Computed values

[r2SCAN meta-GGA] Cu2NiCo (No. 160): interband ε2 (0.5 eV) = 53, interband ε2 (0.75 eV) = 38, interband ε2 (1 eV) = 38, interband ε2 (1.25 eV) = 27, interband ε2 (1.5 eV) = 25, interband ε2 (2 eV) = 17
[GW (G0W0@r2SCAN)] Sc2Pr2SrO7 (No. 139) (remark: 4f levels left out): calculated least direct gap = 5.80 eV, quasiparticle weight at valence top = 0.76, quasiparticle weight at conduction bottom = 0.84
[r2SCAN meta-GGA] NbWMo14 (P4/mmm): field gradient Vzz (Nb) = -0.43 ×10²¹ V/m², field gradient's asymmetry (Nb) = 0.00, quadrupole coupling size (Nb) = 3.29 MHz, highest NQR line (Nb) = 0.548 MHz
[r2SCAN+rVV10] PaAgRbTe3 (No. 11): electrons per atom (filled shells, Rb 4p) = 6.0, band centre from the valence band top (filled shells, Rb 4p) = -11.73 eV, electrons per atom (filled shells, Ag 4d) = 9.9, band centre from the valence band top (filled shells, Ag 4d) = -4.42 eV, electrons per atom (filled shells, Pa 6d) = 2.6, electrons per atom (filled shells, Pa 5f) = 1.8
[r2SCAN meta-GGA] Zn2MgNa2Se4 (No. 12): nearest neighbours (Zn–Se) = 2.38 Å, nearest neighbours (Mg–Se) = 2.70 Å, nearest neighbours (Na–Se) = 3.00 Å
[r2SCAN meta-GGA] Au4AgPd3 (No. 12): absorption of a small sphere in water (400 to 700 nm) = 21 μm²/μm³, absorption of a small sphere in water (700 to 1350 nm) = 5.0 μm²/μm³
[r2SCAN meta-GGA] TaBaF7 (No. 14): mean Bader charge (Ba) = 1.76 e, mean Bader charge (Ta) = 3.29 e, mean Bader charge (F) = -0.72 e
[r2SCAN meta-GGA] P2TeSe6 (No. 146): r2SCAN gap without the coupling = 1.53 eV